DFT results

Calculations on MoS2–WS2 alloy (30% WS2) doped with Nb to 10^20.7 cm⁻³, grown at 1100 °C, anion share 0.88 and a hydrogen partial pressure of 10^−4 bar, with a post-growth anneal at 675 °C with VASP (PBEsol with hybrid band edges) (remark: hydrogen from H2 or its compound with the anion, whichever gives it the lower chemical potential; an upper limit) yield a log₁₀ of the concentration of compensating charges in cm⁻³ of 12.

Calculations on WS2 with 34% WSe2, doped with 10^20.55 cm⁻³ Nb, grown at 1100 °C with anion share 0.72 with our DFT code (r²SCAN) yield a log₁₀ of the hole density in cm⁻³ of 20.55, a log₁₀ solid solubility (cm⁻³) of 20.93 and a chemical potential excess over saturation of -0.270 eV.

With r2SCAN, we obtain for BaCaF4 (space group R-3m) a calculated smallest direct gap of 7.37 eV.

Calculations on a 2H-GaN drift region with a thickness of 15 µm and a doping level of 8 × 10¹⁵ cm⁻³ with PBEsol yield a formation energy relative to the binaries of 0.0 meV per atom.

With RPBE, we obtain for rhombohedral W2MoC3 (11-20) (space group R32) (remark: on the W2Mo side of (11−20), nearest to C and W) a RPBE dissociative adsorption energy of N2 (adjacent fragments) of -1.48 eV.

Calculations on LuPt2Si2 (space group P4/nmm) with r2SCAN yield a magnetic moment of 0.0 μ_B/atom.

Calculations on Ga-doped (10^20.02 cm⁻³) SiGe with x_Ge = 25% and a growth temperature of 900 °C with our DFT code (r²SCAN) (remark: in holes, at the solubility limit) yield a log₁₀ of the upper limit on doping in cm⁻³ of 20.44.

With VASP (PBEsol), we obtain for a crystal of GaAs with beryllium doping of 10^20 per cm³, thermally annealed at 400 °C following 900 °C growth at anion share 1 under hydrogen at 10^−1 bar (remark: in holes, at the solubility limit) a log₁₀ of the upper limit on doping in cm⁻³ of 20.65.